Calculated properties

Compound & System & Functional & Remark & Binding energy offset of the aluminum 2p3/2 photoemission peak from the substrate's own peak [eV] \\
\hline
AlN(0001) with 3/4 ML of F (1 ML = one per top-layer Al atom) & surface Al atom (bonded to 3 N, and to Cl of the adsorbate; 1.7 Å below the adsorbate-free surface's top heavy atom; one of 2 alike) beside intact adsorbed ZrCl4, areal coverage of 1.00 per square nanometer & PBEsol ΔSCF on r2SCAN+rVV10 geometries & its lab check passed, but had no case like this; the slab has an unscreened polarization field; the slab's own field lowers the top's lines by roughly 0.55 eV against the substrate's; a bond of the surface opens & 0.26 \\